DFT results

Task: estimate the r2SCAN+SOC result for electrons in SnBrCl [#62].
Answer: Seebeck coefficient S at T = 900 K and doping concentration 1e+18 cm⁻³ -672 μV/K, Seebeck coefficient S at T = 900 K and doping concentration 1e+19 cm⁻³ -474 μV/K, Seebeck coefficient S at T = 900 K and doping concentration 1e+20 cm⁻³ -277 μV/K and Seebeck coefficient S at T = 900 K and doping concentration 1e+21 cm⁻³ -99 μV/K

Task: estimate the HSE06+SOC result for electrons in KCuZrS3 [Cmcm].
Answer: Seebeck coefficient S at T = 900 K and doping concentration 1e+18 cm⁻³ -723 μV/K, Seebeck coefficient S at T = 900 K and doping concentration 1e+19 cm⁻³ -526 μV/K, Seebeck coefficient S at T = 900 K and doping concentration 1e+20 cm⁻³ -328 μV/K and Seebeck coefficient S at T = 900 K and doping concentration 1e+21 cm⁻³ -130 μV/K

Q: What does r2SCAN+SOC give for holes in KNaMg2Si4O10F2 [C2/m] (remark: The holes are so heavy that they may hop rather than move in bands, which the calculation assumes)?
A: The Seebeck coefficient S at T = 900 K and doping concentration 1e+18 cm⁻³ is 857 μV/K, the Seebeck coefficient S at T = 900 K and doping concentration 1e+19 cm⁻³ is 659 μV/K, the Seebeck coefficient S at T = 900 K and doping concentration 1e+20 cm⁻³ is 461 μV/K and the Seebeck coefficient S at T = 900 K and doping concentration 1e+21 cm⁻³ is 266 μV/K.

Q: What does r2SCAN+SOC give for holes in Ba6HfO8 [#225]?
A: The Seebeck coefficient S at T = 900 K and doping concentration 1e+18 cm⁻³ is 830 μV/K, the Seebeck coefficient S at T = 900 K and doping concentration 1e+19 cm⁻³ is 632 μV/K, the Seebeck coefficient S at T = 900 K and doping concentration 1e+20 cm⁻³ is 434 μV/K and the Seebeck coefficient S at T = 900 K and doping concentration 1e+21 cm⁻³ is 240 μV/K.

Q: What does HSE06+SOC give for holes in claudetite (As2O3) [#14]?
A: The Seebeck coefficient S at T = 900 K and doping concentration 1e+18 cm⁻³ is 795 μV/K, the Seebeck coefficient S at T = 900 K and doping concentration 1e+19 cm⁻³ is 597 μV/K, the Seebeck coefficient S at T = 900 K and doping concentration 1e+20 cm⁻³ is 399 μV/K and the Seebeck coefficient S at T = 900 K and doping concentration 1e+21 cm⁻³ is 206 μV/K.

Q: What does r2SCAN+SOC give for holes in SrYCuTe2S [#63] (remark: The undoped crystal's own electrons and holes change the coefficient by 10 μV/K or more up to 10¹⁸ per cm³ at 900 K, and the second set's often at heavier doping and lower temperature too. Those values hang on the gap, and on giving electrons and holes the same relaxation time. r2SCAN usually makes a gap too narrow. HSE06 gives these bands a gap of 1.04 eV)?
A: The Seebeck coefficient S at T = 900 K and doping concentration 1e+18 cm⁻³ is 255 μV/K, the Seebeck coefficient S at T = 900 K and doping concentration 1e+19 cm⁻³ is 418 μV/K, the Seebeck coefficient S at T = 900 K and doping concentration 1e+20 cm⁻³ is 240 μV/K and the Seebeck coefficient S at T = 900 K and doping concentration 1e+21 cm⁻³ is 93 μV/K.

Q: What does HSE06+SOC give for electrons in Ba3SrTa2O9 [P63/mmc]?
A: The Seebeck coefficient S at T = 900 K and doping concentration 1e+18 cm⁻³ is -765 μV/K, the Seebeck coefficient S at T = 900 K and doping concentration 1e+19 cm⁻³ is -567 μV/K, the Seebeck coefficient S at T = 900 K and doping concentration 1e+20 cm⁻³ is -370 μV/K and the Seebeck coefficient S at T = 900 K and doping concentration 1e+21 cm⁻³ is -180 μV/K.

Q: What does HSE06+SOC give for electrons in AgAsO3 [R-3]?
A: The Seebeck coefficient S at T = 900 K and doping concentration 1e+18 cm⁻³ is -482 μV/K, the Seebeck coefficient S at T = 900 K and doping concentration 1e+19 cm⁻³ is -287 μV/K and the Seebeck coefficient S at T = 900 K and doping concentration 1e+20 cm⁻³ is -117 μV/K.

Task: estimate the r2SCAN+SOC result for holes in Li2In2SiS6 [#9].
Answer: Seebeck coefficient S at T = 900 K and doping concentration 1e+18 cm⁻³ 754 μV/K, Seebeck coefficient S at T = 900 K and doping concentration 1e+19 cm⁻³ 555 μV/K, Seebeck coefficient S at T = 900 K and doping concentration 1e+20 cm⁻³ 358 μV/K and Seebeck coefficient S at T = 900 K and doping concentration 1e+21 cm⁻³ 170 μV/K

Task: estimate the r2SCAN+SOC result for holes in SbS [#164] (remark: The undoped crystal's own electrons and holes change the coefficient by 10 μV/K or more up to 10²⁰ per cm³ at 300 K, up to 10²⁰ at 600 K and up to 10²⁰ at 900 K, and the second set's often at heavier doping and lower temperature too. Those values, of which some even have their sign reversed, hang on the gap, and on giving electrons and holes the same relaxation time. r2SCAN usually makes a gap too narrow. HSE06 gives these bands a gap of 0.05 eV).
Answer: Seebeck coefficient S at T = 900 K and doping concentration 1e+18 cm⁻³ -23 μV/K, Seebeck coefficient S at T = 900 K and doping concentration 1e+19 cm⁻³ -21 μV/K, Seebeck coefficient S at T = 900 K and doping concentration 1e+20 cm⁻³ 4 μV/K and Seebeck coefficient S at T = 900 K and doping concentration 1e+21 cm⁻³ 56 μV/K

Q: What does HSE06+SOC give for electrons in Cu3N [Pm-3m]?
A: The Seebeck coefficient S at T = 900 K and doping concentration 1e+18 cm⁻³ is -475 μV/K, the Seebeck coefficient S at T = 900 K and doping concentration 1e+19 cm⁻³ is -394 μV/K, the Seebeck coefficient S at T = 900 K and doping concentration 1e+20 cm⁻³ is -206 μV/K and the Seebeck coefficient S at T = 900 K and doping concentration 1e+21 cm⁻³ is -67 μV/K.

Q: What does HSE06+SOC give for holes in Mg4TeSe3 [R3m]?
A: The Seebeck coefficient S at T = 900 K and doping concentration 1e+18 cm⁻³ is 548 μV/K, the Seebeck coefficient S at T = 900 K and doping concentration 1e+19 cm⁻³ is 350 μV/K, the Seebeck coefficient S at T = 900 K and doping concentration 1e+20 cm⁻³ is 158 μV/K and the Seebeck coefficient S at T = 900 K and doping concentration 1e+21 cm⁻³ is 65 μV/K.

Task: estimate the r2SCAN+SOC result for holes in YMoN3 [Ama2] (remark: The undoped crystal's own electrons and holes change the coefficient by 10 μV/K or more up to 10¹⁸ per cm³ at 900 K, and the second set's often at heavier doping and lower temperature too. Those values hang on the gap, and on giving electrons and holes the same relaxation time. r2SCAN usually makes a gap too narrow. HSE06 gives these bands a gap of 1.98 eV).
Answer: Seebeck coefficient S at T = 900 K and doping concentration 1e+18 cm⁻³ 728 μV/K, Seebeck coefficient S at T = 900 K and doping concentration 1e+19 cm⁻³ 583 μV/K, Seebeck coefficient S at T = 900 K and doping concentration 1e+20 cm⁻³ 385 μV/K and Seebeck coefficient S at T = 900 K and doping concentration 1e+21 cm⁻³ 186 μV/K

Task: estimate the HSE06+SOC result for electrons in K2NiF4-type Rb2MgF4 [I4/mmm].
Answer: Seebeck coefficient S at T = 900 K and doping concentration 1e+18 cm⁻³ -549 μV/K, Seebeck coefficient S at T = 900 K and doping concentration 1e+19 cm⁻³ -352 μV/K and Seebeck coefficient S at T = 900 K and doping concentration 1e+20 cm⁻³ -167 μV/K

Task: estimate the DFT-HSE06 result for electrons in LiDyO2 [Pnma].
Answer: Seebeck coefficient S at T = 900 K and doping concentration 1e+18 cm⁻³ -694 μV/K, Seebeck coefficient S at T = 900 K and doping concentration 1e+19 cm⁻³ -496 μV/K, Seebeck coefficient S at T = 900 K and doping concentration 1e+20 cm⁻³ -302 μV/K and Seebeck coefficient S at T = 900 K and doping concentration 1e+21 cm⁻³ -135 μV/K

Task: estimate the r2SCAN+SOC result for holes in Ba3P4 [#43] (remark: The undoped crystal's own electrons and holes change the coefficient by 10 μV/K or more up to 10¹⁸ per cm³ at 600 K and up to 10¹⁹ at 900 K, and the second set's often at heavier doping and lower temperature too. Those values, of which some even have their sign reversed, hang on the gap, and on giving electrons and holes the same relaxation time. r2SCAN usually makes a gap too narrow. HSE06 gives these bands a gap of 1.09 eV).
Answer: Seebeck coefficient S at T = 900 K and doping concentration 1e+18 cm⁻³ -108 μV/K, Seebeck coefficient S at T = 900 K and doping concentration 1e+19 cm⁻³ 364 μV/K, Seebeck coefficient S at T = 900 K and doping concentration 1e+20 cm⁻³ 305 μV/K and Seebeck coefficient S at T = 900 K and doping concentration 1e+21 cm⁻³ 147 μV/K

Q: What does r2SCAN+SOC give for holes in Ba2Bi2O5 [#14]?
A: The Seebeck coefficient S at T = 900 K and doping concentration 1e+18 cm⁻³ is 750 μV/K, the Seebeck coefficient S at T = 900 K and doping concentration 1e+19 cm⁻³ is 552 μV/K, the Seebeck coefficient S at T = 900 K and doping concentration 1e+20 cm⁻³ is 355 μV/K and the Seebeck coefficient S at T = 900 K and doping concentration 1e+21 cm⁻³ is 164 μV/K.

Task: estimate the r2SCAN+SOC result for electrons in Y3PO3 [C2/m].
Answer: Seebeck coefficient S at T = 900 K and doping concentration 1e+18 cm⁻³ -790 μV/K, Seebeck coefficient S at T = 900 K and doping concentration 1e+19 cm⁻³ -595 μV/K, Seebeck coefficient S at T = 900 K and doping concentration 1e+20 cm⁻³ -397 μV/K and Seebeck coefficient S at T = 900 K and doping concentration 1e+21 cm⁻³ -203 μV/K

Q: What does r2SCAN+SOC give for electrons in PbFCl-type LaSF?
A: The Seebeck coefficient S at T = 900 K and doping concentration 1e+18 cm⁻³ is -556 μV/K, the Seebeck coefficient S at T = 900 K and doping concentration 1e+19 cm⁻³ is -359 μV/K and the Seebeck coefficient S at T = 900 K and doping concentration 1e+20 cm⁻³ is -174 μV/K.

Task: estimate the r2SCAN+SOC result for holes in Rb2NaRhF6 [#225] (remark: The holes are so heavy that they may hop rather than move in bands, which the calculation assumes).
Answer: Seebeck coefficient S at T = 900 K and doping concentration 1e+18 cm⁻³ 860 μV/K, Seebeck coefficient S at T = 900 K and doping concentration 1e+19 cm⁻³ 662 μV/K, Seebeck coefficient S at T = 900 K and doping concentration 1e+20 cm⁻³ 464 μV/K and Seebeck coefficient S at T = 900 K and doping concentration 1e+21 cm⁻³ 264 μV/K

Q: What does r2SCAN+SOC give for electrons in BiMgO(AsO4) [#2]?
A: The Seebeck coefficient S at T = 900 K and doping concentration 1e+18 cm⁻³ is -750 μV/K, the Seebeck coefficient S at T = 900 K and doping concentration 1e+19 cm⁻³ is -552 μV/K, the Seebeck coefficient S at T = 900 K and doping concentration 1e+20 cm⁻³ is -354 μV/K and the Seebeck coefficient S at T = 900 K and doping concentration 1e+21 cm⁻³ is -156 μV/K.

Q: What does r2SCAN+SOC give for electrons in Sr2TaO3N [#63]?
A: The Seebeck coefficient S at T = 900 K and doping concentration 1e+18 cm⁻³ is -577 μV/K, the Seebeck coefficient S at T = 900 K and doping concentration 1e+19 cm⁻³ is -380 μV/K and the Seebeck coefficient S at T = 900 K and doping concentration 1e+20 cm⁻³ is -183 μV/K.

Task: estimate the r2SCAN+SOC result for electrons in La3AuSnS7 [#173].
Answer: Seebeck coefficient S at T = 900 K and doping concentration 1e+18 cm⁻³ -737 μV/K, Seebeck coefficient S at T = 900 K and doping concentration 1e+19 cm⁻³ -539 μV/K, Seebeck coefficient S at T = 900 K and doping concentration 1e+20 cm⁻³ -340 μV/K and Seebeck coefficient S at T = 900 K and doping concentration 1e+21 cm⁻³ -143 μV/K

Task: estimate the r2SCAN+SOC result for holes in Ca2CrN3 [#2] (remark: The undoped crystal's own electrons and holes change the coefficient by 10 μV/K or more up to 10¹⁹ per cm³ at 900 K, and the second set's often at heavier doping and lower temperature too. Those values, of which some even have their sign reversed, hang on the gap, and on giving electrons and holes the same relaxation time. r2SCAN usually makes a gap too narrow. HSE06 gives these bands a gap of 2.04 eV).
Answer: Seebeck coefficient S at T = 900 K and doping concentration 1e+18 cm⁻³ -161 μV/K, Seebeck coefficient S at T = 900 K and doping concentration 1e+19 cm⁻³ 482 μV/K, Seebeck coefficient S at T = 900 K and doping concentration 1e+20 cm⁻³ 390 μV/K and Seebeck coefficient S at T = 900 K and doping concentration 1e+21 cm⁻³ 189 μV/K